DFT results

Formula, System, Method, Remark, Shortest Al–Cl bond length [Å], Longest Al–Cl bond [Å], Aluminum–oxygen bond distance to the surface [Å], z − z(top heavy atom of the adsorbate-free surface) [Å]
β-Si3N4 (0001) facet functionalized with OH at 6.0/nm² and NH at 6.0/nm², "Al atom (bonded to 3 Cl, and to O of the surface) of intact adsorbed AlCl3, adsorbed at an areal density of 0.67/nm²", r2SCAN+rVV10, "the surface is metastable, as it has a lower form; a bond of the surface opens", 2.11, 2.18, 1.75, 1.7